First-principles data

[MACE-MPA-0 (machine-learned potential)] Mn3Sn2 (R-3m), (10-11)-oriented surface, slab thickness = 4.5 Å (remark: not the ground state): surface energy = 1.01 J/m²
[SevenNet-l3i5 (machine-learned potential)] alpha-PbO2-type MgF2, (010)-oriented surface, slab thickness = 8.3 Å: surface energy = 0.66 J/m²
[PET-OMAD-S (machine-learned potential)] Pd2ZnIn2 (P4/mbm), (100)-oriented surface, slab thickness = 10.3 Å: surface energy = 1.38 J/m²
[r2SCAN] ZrTa4C5 (I4/mmm), (110)-oriented surface, slab thickness = 9.0 Å: surface energy = 1.54 J/m²
[mBEEF] MoPt2SiGe2 (Pmc2_1), (110)-oriented surface, slab thickness = 9.9 Å (remark: doubtful: it includes the strain energy of another functional's geometry): surface energy = 1.77 J/m²
[PBEsol] InGaAsSb (Cm), (010)-oriented surface, slab thickness = 6.5 Å: surface energy = 0.52 J/m²
[PBEsol] Ta4WMo5 (P4/mmm), (110)-oriented surface, slab thickness = 4.5 Å: surface energy = 3.10 J/m²
[r²SCAN+D3(BJ)] CaScCuSe3 (P2_1/m), (001)-oriented surface, slab thickness = 16.9 Å: surface energy = 0.55 J/m²
[HSE06] Sc3NiAl5 (P-62m), (10-10)-oriented surface, slab thickness = 5.8 Å (remark: doubtful: it includes the strain energy of another functional's geometry): surface energy = 1.68 J/m²
[r2SCAN] Sc4FeBi (C2/c), (001)-oriented surface, slab thickness = 10.3 Å: surface energy = 1.35 J/m²
[LDA] VPd2Cu (P4/mmm), (110)-oriented surface, slab thickness = 7.7 Å (remark: doubtful: it includes the strain energy of another functional's geometry): surface energy = 2.43 J/m²
[WC] LaYRuCu (F-43m), (110)-oriented surface, slab thickness = 7.3 Å (remark: doubtful: it includes the strain energy of another functional's geometry): surface energy = 1.30 J/m²
[PET-OMat-S (machine-learned potential)] ZrTa2C3 (C2/c), (010) surface, 14.3 Å film: surface energy = 2.81 J/m²
[PBEsol] InAl2C (P6_3/mmc), (10-10)-oriented surface, slab thickness = 13.5 Å: surface energy = 1.43 J/m²
[r²SCAN+SOC] AuAg4In (C2/m), (100) surface, 4.3 Å film (remark: doubtful: it includes the strain energy of another functional's geometry): surface energy = 0.99 J/m²
[PBEsol] MnCo4 (I4/m), (110)-oriented surface, slab thickness = 3.9 Å: surface energy = 3.18 J/m²
[MS-B86bl] CaH2F4 (Fddd), (010)-oriented surface, slab thickness = 12.6 Å (remark: doubtful: it includes the strain energy of another functional's geometry): surface energy = 0.24 J/m²
[HSE06] BaCu2P4 (Fddd), (010)-oriented surface, slab thickness = 7.5 Å (remark: doubtful: it includes the strain energy of another functional's geometry): surface energy = 0.73 J/m²
[PET-MAD-S 1.6 (machine-learned potential)] CsAcS2 (R3m), (11-20) surface, 8.8 Å film: surface energy = 0.65 J/m²
[r2SCAN] ZrAgAl (P6_3/mmc), (11-20)-oriented surface, slab thickness = 6.8 Å: surface energy = 1.64 J/m²
[PBEsol] La2GaAl2Ge (P-6m2), (11-20) surface, 6.5 Å film: surface energy = 1.31 J/m²
[HSE06] NiCu2Al (I-4m2), (100)-oriented surface, slab thickness = 5.4 Å (remark: doubtful: it includes the strain energy of another functional's geometry): surface energy = 1.72 J/m²
[PBEsol] BaMgPt2Al (I-4m2), (100)-oriented surface, slab thickness = 6.4 Å: surface energy = 1.03 J/m²
[BEEF-vdW] Ba3Cu2O5 (Immm), (010) surface, 4.0 Å film (remark: doubtful: it includes the strain energy of another functional's geometry): surface energy = 0.65 J/m²